With DFT (PBEsol), we obtain for Al2Ba3O6 (I4/mmm) a calculated electronic band gap of 1.60 eV. Calculations on Si3Ge5 (R3m) (-1.5% biaxial strain parallel to (0001)) with GFN1-xTB (tight binding) yield a mean atomic volume of 22.9 A^3/atom. Calculations on Rh2MoMn (P4/mmm) with SevenNet-l3i5 (machine-learned potential) (remark: not the ground state) yield a bulk modulus of 179 GPa. With PET-OMat-S (machine-learned potential), we obtain for Pb2Si11C (Imm2) (remark: without LO-TO splitting) a maximum zone-center phonon frequency (no LO-TO splitting) of 505 cm-1.